Simulation summary

1. Ga4InAs2Sb3 in #119: PBEsol (remark: doubtful) shear modulus (VRH average) 28.38 GPa, Hill-averaged Young's modulus 72.57 GPa, elastic stiffness coefficient c11 93.22 GPa, elastic stiffness coefficient c12 30.01 GPa, elastic stiffness coefficient c13 40.40 GPa, elastic stiffness coefficient c33 83.58 GPa
2. Si: LDA shear modulus (VRH average) 61.69 GPa, Hill-averaged Young's modulus 151.6 GPa, elastic stiffness coefficient c11 155.4 GPa, elastic stiffness coefficient c12 61.98 GPa, elastic stiffness coefficient c44 74.31 GPa; vs measured: shear modulus = 65 GPa (single crystal, approximate), Young's modulus = 161 GPa (polycrystal, approximate value), C11 = 166 GPa (diamond, single crystal, pure), C12 = 64.4 GPa (diamond, single crystal, 298 K), C44 = 79.6 GPa (single crystal, 298 K, adiabatic)
3. hafnium titanium selenide (HfTiSe4) in #11: MACE-MPA-0 (machine-learned potential) shear modulus (VRH average) 25.32 GPa, Hill-averaged Young's modulus 66.15 GPa, Poisson's ratio from the Hill-averaged bulk and shear moduli 0.306, polycrystalline P-wave velocity 3.667 km/s, S-wave velocity of the polycrystalline material 1.938 km/s, θD^el 229.3 K
4. indium aluminum nitride (InAlN2) in #115: PBEsol shear modulus (VRH average) 78.81 GPa, Hill-averaged Young's modulus 204.2 GPa, elastic stiffness coefficient c11 303.8 GPa, elastic stiffness coefficient c12 60.95 GPa, elastic stiffness coefficient c13 136.4 GPa
5. B2 AlIr: LDA shear modulus (VRH average) 104.3 GPa, Hill-averaged Young's modulus 276.3 GPa, elastic stiffness coefficient c11 348.7 GPa, elastic stiffness coefficient c12 220.0 GPa, elastic stiffness coefficient c44 144.1 GPa
6. B1 InN: r2SCAN shear modulus (VRH average) 106.3 GPa, Hill-averaged Young's modulus 267.8 GPa, elastic stiffness coefficient c11 289.1 GPa, elastic stiffness coefficient c12 134.0 GPa, elastic stiffness coefficient c44 131.3 GPa
7. hafnium vanadium carbide (Hf4VC5) in #166: SevenNet-l3i5 (machine-learned potential) shear modulus (VRH average) 166.9 GPa, Hill-averaged Young's modulus 408.6 GPa, elastic stiffness coefficient c11 461.2 GPa, elastic stiffness coefficient c12 129.4 GPa, elastic stiffness coefficient c13 147.9 GPa, elastic stiffness coefficient c33 447.7 GPa
8. potassium phosphide (K3P) in #194: PET-OMAD-S+D3(BJ) (machine-learned potential) shear modulus (VRH average) 9.30 GPa, Hill-averaged Young's modulus 23.66 GPa, elastic stiffness coefficient c11 33.15 GPa, elastic stiffness coefficient c12 14.00 GPa, elastic stiffness coefficient c13 5.21 GPa, elastic stiffness coefficient c33 40.21 GPa
9. Cs2SBr3I3 in R3m: SevenNet-l3i5 (machine-learned potential) shear modulus (VRH average) 2.70 GPa, Hill-averaged Young's modulus 7.35 GPa, elastic stiffness coefficient c11 12.14 GPa, elastic stiffness coefficient c12 6.97 GPa, elastic stiffness coefficient c13 6.85 GPa, elastic stiffness coefficient c33 14.63 GPa
10. Al4PAs3 in #25: PBE shear modulus (VRH average) 41.63 GPa, Hill-averaged Young's modulus 104.5 GPa, Poisson's ratio from the Hill-averaged bulk and shear moduli 0.255, empirical Vickers hardness estimate 6.285 GPa, polycrystalline P-wave velocity 6.186 km/s
11. SiGe in #119: Tersoff (force field) shear modulus (VRH average) 55.49 GPa, Hill-averaged Young's modulus 137.1 GPa, elastic stiffness coefficient c11 168.8 GPa, elastic stiffness coefficient c12 31.78 GPa, elastic stiffness coefficient c13 59.21 GPa, elastic stiffness coefficient c33 138.4 GPa
12. PtRbCsCl3Br3 in #160: PET-MAD-S 1.6 (machine-learned potential) shear modulus (VRH average) 6.63 GPa, Hill-averaged Young's modulus 16.76 GPa, elastic stiffness coefficient c11 21.83 GPa, elastic stiffness coefficient c12 7.63 GPa, elastic stiffness coefficient c13 6.18 GPa, elastic stiffness coefficient c33 23.03 GPa
13. gallium aluminum arsenide (GaAl2As3) in #156: LDA shear modulus (VRH average) 43.82 GPa, Hill-averaged Young's modulus 109.8 GPa
14. CaZn3O4 in Amm2: MACE-MPA-0 (machine-learned potential) shear modulus (VRH average) 25.85 GPa, Hill-averaged Young's modulus 71.71 GPa, Poisson's ratio from the Hill-averaged bulk and shear moduli 0.387, polycrystalline P-wave velocity 5.559 km/s, S-wave velocity of the polycrystalline material 2.386 km/s, θD^el 335.3 K
15. Co-Pt-Cu compound CoPt2Cu in #119: SevenNet-l3i5 (machine-learned potential) shear modulus (VRH average) 46.77 GPa, Hill-averaged Young's modulus 131.0 GPa, elastic stiffness coefficient c11 248.2 GPa, elastic stiffness coefficient c12 233.6 GPa, elastic stiffness coefficient c13 184.3 GPa, elastic stiffness coefficient c33 283.2 GPa
16. RbNbO3 in Pm-3m: PBEsol shear modulus (VRH average) 123.4 GPa, Hill-averaged Young's modulus 303.7 GPa, elastic stiffness coefficient c11 397.0 GPa, elastic stiffness coefficient c12 83.55 GPa, elastic stiffness coefficient c44 105.1 GPa
17. Pb2TeS in P4/mmm: PBEsol shear modulus (VRH average) 28.48 GPa, Hill-averaged Young's modulus 71.76 GPa, elastic stiffness coefficient c11 88.43 GPa, elastic stiffness coefficient c12 53.83 GPa, elastic stiffness coefficient c13 7.83 GPa, elastic stiffness coefficient c33 132.5 GPa
18. Ni6CSi2 in #189: PET-OMat-S (machine-learned potential) shear modulus (VRH average) 83.98 GPa, Hill-averaged Young's modulus 223.3 GPa, elastic stiffness coefficient c11 310.5 GPa, elastic stiffness coefficient c12 153.6 GPa, elastic stiffness coefficient c13 191.6 GPa, elastic stiffness coefficient c33 269.1 GPa
19. AlTlPAs in #156: PBEsol shear modulus (VRH average) 29.14 GPa, Hill-averaged Young's modulus 75.66 GPa, elastic stiffness coefficient c11 102.9 GPa, elastic stiffness coefficient c12 45.04 GPa, elastic stiffness coefficient c13 34.82 GPa, elastic stiffness coefficient c33 127.5 GPa
20. tin silicide (SnSi7) in #115: PBEsol shear modulus (VRH average) 52.90 GPa, Hill-averaged Young's modulus 131.3 GPa, elastic stiffness coefficient c11 161.9 GPa, elastic stiffness coefficient c12 34.20 GPa, elastic stiffness coefficient c13 57.26 GPa
21. Nb2HfCN2 in #107: MACE-MPA-0 (machine-learned potential) shear modulus (VRH average) 132.8 GPa, Hill-averaged Young's modulus 346.6 GPa, elastic stiffness coefficient c11 498.3 GPa, elastic stiffness coefficient c12 268.3 GPa, elastic stiffness coefficient c13 157.4 GPa, elastic stiffness coefficient c33 519.7 GPa
22. pyrite-type CdS2: PBEsol shear modulus (VRH average) 26.18 GPa, Hill-averaged Young's modulus 70.32 GPa, elastic stiffness coefficient c11 110.5 GPa, elastic stiffness coefficient c12 56.76 GPa, elastic stiffness coefficient c44 25.73 GPa
23. Ag in Fm-3m: CHGNet 0.3.0 (machine-learned potential) shear modulus (VRH average) 16.84 GPa, Hill-averaged Young's modulus 46.96 GPa, elastic stiffness coefficient c11 87.56 GPa, elastic stiffness coefficient c12 66.97 GPa, elastic stiffness coefficient c44 23.43 GPa, Poisson's ratio from the Hill-averaged bulk and shear moduli 0.394; vs measured: shear modulus = 28 GPa (single crystal), Young's modulus = 75.8 GPa (fcc, average), C11 = 120 GPa (fcc, single crystal, 298 K), C12 = 89.4 GPa (single crystal), C44 = 46 GPa (fcc, single crystal), Poisson's ratio = 0.37 (fcc)
24. TaNb2P3 in C2: PET-OMAD-S (machine-learned potential) shear modulus (VRH average) 98.48 GPa, Hill-averaged Young's modulus 250.9 GPa, ΔE relative to the Cc configuration -0.238 meV per atom